Calculated properties

With r2SCAN meta-GGA, we obtain for orthorhombic Nb₂Pt₃S₈ (space group Pbam, No. 55) an energy spacing of the two uppermost valence bands of 0.00 eV.